Calculated properties

DFT (PBE) predicts that Li2PdPt2SN8 in C2/m has a mean distance from Pd to its 6 nearest neighbours of 2.081 Å and a mean distance from Pt to its 6 nearest neighbours of 2.053 Å.